Computed values

formula & theory & remark & thermodynamic energy threshold E$_{thr}$ at 0 K [eV] \\
\hline
gas-phase dissociative electron attachment e⁻ + MoCl2(OMe) → MoCl(OMe)⁻ + Cl & CCSD(T)//ωB97X-D3(BJ) & not checked against measurements & 2.71 \\
gas-phase dissociative electron attachment e⁻ + SiMeF2 → SiMeF⁻ + F & r²SCAN-D4//ωB97X-D3(BJ) & not checked against measurements & 4.88 \\